## amorphous In-Zn oxide (In:Zn = 1:5), In atom (bonded to 5 O; 2.74 Å from the defect) at interstitial H (charge +1; as a hydroxyl; nearest metals Zn at 2.2 Å, Zn at 2.4 Å, Zn at 2.4 Å, Zn at 2.7 Å and In at 2.7 Å)
HSE06 on r2SCAN geometries results
remark: such values missed their lab check, which had only other elements; a learned potential made the glass; includes a lasting rearrangement of the glass
quadrupole coupling C_Q of ¹¹⁵In: -237 MHz

## amorphous In2O3, In atom (neighbours O at 2.09, 2.19, 2.21, 2.22 and 2.29 Å; H at 1.87 Å; nearest metal In at 3.02 Å; 1.87 Å from the defect) at an O vacancy with one H 2.6 Å away (charge -1; as H on metal; the missing O was bonded to 4 In; the metals nearest to the vacant site are In at 1.8 Å, In at 2.1 Å, In at 2.3 Å, In at 3.0 Å and In at 3.9 Å)
HSE06 on r2SCAN geometries results
remark: such values missed their lab check, which had only other elements; a learned potential made the glass; it may ionize in a larger cell; metals trap two of the electrons, and in HSE06 such forms are almost never as stable as charge +1
quadrupole coupling C_Q of ¹¹⁵In: 244 MHz
field-gradient asymmetry η: 0.12

## amorphous phase of In-Ga-Zn-O with 10:1:1 cation stoichiometry, In atom (bonded to 6 O; to 5 O without the defect; 2.80 Å from the defect) at interstitial H (charge -1; as a hydroxyl; nearest metals In at 2.4 Å, In at 2.7 Å, In at 2.8 Å, Ga at 2.9 Å and In at 3.4 Å)
LAK on r2SCAN geometries results
remark: such values missed their lab check, which had only other elements; a learned potential made the glass; the structure isn't a minimum in HSE06; it may ionize in a larger cell; metals trap two of the electrons, and in HSE06 such forms are almost never as stable as charge +1; includes a lasting rearrangement of the glass
quadrupole coupling C_Q of ¹¹⁵In: 456 MHz

## amorphous phase of In-Ga-Zn-O with 2:1:3 cation stoichiometry, In atom (bonded to 5 O at 2.11 to 2.32 Å), sample 6, generated by quenching, no defect introduced
r2SCAN with semicore states results
remark: such values missed their lab check, which had only other elements; a learned potential made the glass
quadrupole coupling C_Q of ¹¹⁵In: 222 MHz